Simulation summary

CdHg₄S₂Se₃ (010) surface (space group Imm2, orthorhombic), d_slab = 8.5 Å by PET-OMat-S+D3(BJ) (machine-learned potential) → E_surf 0.33 J/m2
F₈NiY₂ (001) surface (space group C2/m, monoclinic), d_slab = 8.6 Å by r2SCAN meta-GGA → E_surf 0.77 J/m2
CaPRh (100) surface (space group I4₁md, tetragonal), d_slab = 8.2 Å by DFT-LDA (remark: doubtful: it includes the strain energy of another functional's geometry) → E_surf 1.40 J/m2
MnSbTe (001) surface (space group P2₁/c, monoclinic), d_slab = 5.9 Å by PET-OMat-S (machine-learned potential) → E_surf 0.33 J/m2
Al₂MgPdPt₂Zr₃ (010) surface (space group Amm2, orthorhombic), d_slab = 6.2 Å by GGA-PBEsol → E_surf 2.21 J/m2
GdPdSb₂ (100) surface (space group P4/nmm, tetragonal), d_slab = 8.8 Å by HSE06 hybrid DFT (remark: doubtful: it includes the strain energy of another functional's geometry) → E_surf 0.94 J/m2
YOs2Si2 (space group I4/mmm), (100) surface, 4.1 Å film by r2SCAN meta-GGA → E_surf 2.52 J/m2
CaCu₃ (112̄0) surface (space group R3̄m, rhombohedral), d_slab = 6.2 Å by r2SCAN meta-GGA → E_surf 1.18 J/m2
Al₂PdPt₈ (001) surface (space group C2/m, monoclinic), d_slab = 17.8 Å by GGA-PBEsol → E_surf 2.09 J/m2
AsRuSb (010) surface (space group P2₁/c, monoclinic), d_slab = 16.1 Å by r2SCAN meta-GGA → E_surf 1.27 J/m2
Au₆RhZr₂ (001) surface (space group C2/m, monoclinic), d_slab = 12.5 Å by PET-OMat-S (machine-learned potential) → E_surf 1.43 J/m2
K2SCl4Br2 (space group I4/m), (101) surface, 17.0 Å film by SevenNet-l3i5 (machine-learned potential) → E_surf 0.02 J/m2
La8Zn (space group I4/mmm), (110) surface, 7.5 Å film by HSE06 hybrid DFT (remark: doubtful: it includes the strain energy of another functional's geometry) → E_surf 0.73 J/m2
CCrMo (112̄0) surface (space group P3m1, trigonal), d_slab = 5.9 Å by r2SCAN meta-GGA (remark: doubtful) → E_surf 2.85 J/m2
BeCd3S4 (space group I-42m), (100) surface, 11.2 Å film by GGA-PBEsol → E_surf 1.10 J/m2
URuB4 (space group Cmmm), (010) surface, 9.3 Å film by SevenNet-0 (machine-learned potential) → E_surf 1.92 J/m2
TaNbNi (space group Fddd), (010) surface, 6.3 Å film by HSE06 hybrid DFT (remark: doubtful: it includes the strain energy of another functional's geometry) → E_surf 2.74 J/m2
Br₃FrRb₂ (101̄0) surface (space group P3̄m1, trigonal), d_slab = 8.6 Å by SG4 (remark: doubtful: it includes the strain energy of another functional's geometry) → E_surf 0.23 J/m2
BaPd₂Sb₂Zr (112̄0) surface (space group P3̄m1, trigonal), d_slab = 9.1 Å by optPBE-vdW (remark: doubtful: it includes the strain energy of another functional's geometry) → E_surf 0.89 J/m2
In₂Se₅ (100) surface (space group I4/m, tetragonal), d_slab = 10.9 Å by HSE06 hybrid DFT (remark: doubtful: it includes the strain energy of another functional's geometry) → E_surf 0.12 J/m2
BaCuSi (112̄0) surface (space group P6̄m2, hexagonal), d_slab = 6.2 Å by PET-OMAD-S (machine-learned potential) → E_surf 0.76 J/m2
Au₆InSn₃ (110) surface (space group Cmc2₁, orthorhombic), d_slab = 13.9 Å by GGA-PBEsol → E_surf 0.60 J/m2
Ba₂Cd (110) surface (space group I4/mmm, tetragonal), d_slab = 8.9 Å by PBEsol+SOC → E_surf 0.42 J/m2
Hf₄Pd (110) surface (space group I4/mmm, tetragonal), d_slab = 9.0 Å by DFT-LDA (remark: doubtful: it includes the strain energy of another functional's geometry) → E_surf 1.89 J/m2
LuNaSe₂ (112̄0) surface (space group R3̄m, rhombohedral), d_slab = 10.0 Å by PET-OMAD-S (machine-learned potential) → E_surf 0.69 J/m2
MoNi₂ (001) surface (space group I4/mmm, tetragonal), d_slab = 5.4 Å by r2SCAN+rVV10 (remark: doubtful: it includes the strain energy of another functional's geometry) → E_surf 2.68 J/m2
In2Au2Sn (space group P-3m1), (0001) surface, 12.8 Å film by rev-vdW-DF2 (remark: doubtful: it includes the strain energy of another functional's geometry) → E_surf 0.44 J/m2
La4AgZn2Al (space group R-3m), (10-10) surface, 6.1 Å film by PET-MAD-S 1.6 (machine-learned potential) → E_surf 0.92 J/m2
ordered Cd₀.₅Hg₀.₅O (112̄0) surface (space group R3̄m, rhombohedral), d_slab = 7.0 Å by SOGGA → E_surf 0.49 J/m2
Cu8Ge (space group I4/mmm), (100) surface, 7.6 Å film by vdW-DF3-opt1 (remark: doubtful: it includes the strain energy of another functional's geometry) → E_surf 1.74 J/m2
Au₂InY (101̄0) surface (space group P6₃/mmc, hexagonal), d_slab = 12.2 Å by r2SCAN meta-GGA → E_surf 1.30 J/m2
Hf3Zr2C5 (space group I4/mmm), (110) surface, 6.9 Å film by r2SCAN+SOC (remark: doubtful: it includes the strain energy of another functional's geometry) → E_surf 1.83 J/m2